Simulation summary

HSE06 hybrid DFT predicts that Sc2SiO in R-3m (remark: doubtful: it includes the strain energy of another functional's geometry) has an E_form of -1.73 eV atom⁻¹.

r2SCAN meta-GGA gives PdAl2 in Fm-3m a N(E) within ~0.2 eV of E_F of 0.368 states/eV per atom, an average Fermi velocity of 11.06 10⁵ m/s, a Voigt–Reuss–Hill shear modulus of 38.46 GPa, an aggregate Young's modulus Y (VRH) of 104.3 GPa, a C11 of 164.8 GPa and a C12 of 99.80 GPa.

DFT (PBEsol) gives Mn6Fe3Co2Ni in Cm (+1% biaxial strain in the (001) plane) a volume per atom of 10.2 Å^3/atom.

HSE06 hybrid DFT gives Zr4Au4AlGa3 in P-43m (under uniaxial strain of +1% in the [001] direction) a volume per atom of 20.5 Å^3/atom.

DFT (PBEsol) predicts that MgHgBeS3 in P3m1 has an E_form of -0.77 eV atom⁻¹.

TASK gives MnTiMoCo in P4mm (remark: doubtful) a net magnetization of 0.75 μB/atom.

DFT (PBEsol) gives Cs2MgSnP2 in P-4m2 a volume per atom of 41.7 Å^3/atom.

rev-vdW-DF2 gives ordered In0.5Ga0.5Te in P3m1 an E_form of -0.29 eV atom⁻¹.

r2SCAN meta-GGA predicts that PbMgF4 in Cmcm has a volume per atom of 13.4 Å^3/atom.

B3LYP gives SiO2 in C2/m a theoretical band-gap energy of 8.31 eV. Experimentally, SiO2 (phase not stated) has a band gap of 9.0 eV (indirect).

HSE06 hybrid DFT gives TiNiAl4 in P2/c a N(E) within ~0.4 eV of E_F of 0.450 states/eV per atom.

DFT (PBEsol) gives Hf3Cu2AgS8 in R-3m (remark: without LO-TO splitting) a highest-frequency Γ mode without LO–TO splitting of 380 cm-1.

MS-PBEl predicts that C7H5IO2 in P21 has a theoretical smallest valence-to-conduction band gap at the same k-point of 2.601 eV.

DFT (PBEsol) predicts that CaNiGe2 in Cmcm has a Debye temperature Θ_D from the average sound velocity of 338.8 K.

r2SCAN meta-GGA predicts that orthorhombic BeSiN2 has an E_form of -1.44 eV atom⁻¹.

r2SCAN meta-GGA gives MnAg5Al in P4/mmm an E_form of 0.09 eV atom⁻¹.

r2SCAN meta-GGA predicts that Na2NbVS4 in P-6m2 has a B_0 of 82 GPa.

SevenNet-0 (machine-learned potential) gives CsUF6 in R-3 a B_0 of 17 GPa.

PET-OMat-S (machine-learned potential) predicts that ZrNbGa4 in P6/mmm (remark: doubtful: the cell is unstable against strain in DFT) has a C11 of 106.3 GPa, a C12 of 124.3 GPa, a C13 of 92.75 GPa, a C33 of 150.9 GPa and a C44 of 60.25 GPa.

v2-sregTM gives BaAsO3 in Fm-3m (remark: doubtful) a harmonic mean of the directional hole effective masses of 0.661 m0.

PET-OMAD-S (machine-learned potential) predicts that HfMo3N4 in C2/m has a Voigt–Reuss–Hill shear modulus of 184.7 GPa, an aggregate Young's modulus Y (VRH) of 463.1 GPa, a Poisson's ratio (Hill) of 0.254, a polycrystalline P-wave velocity of 7.279 km/s, a polycrystalline shear wave velocity of 4.181 km/s and a Debye temperature Θ_D from the average sound velocity of 636.2 K.

r2SCAN meta-GGA gives CrAu3 in I4/mmm a net magnetization of 1.08 μB/atom.

DFT (PBEsol) gives NpCuPO in P4/nmm an E_form of -1.50 eV atom⁻¹.

SevenNet-l3i5 (machine-learned potential) predicts that Co5PdFe2 in R3m has an E_form of 0.07 eV atom⁻¹.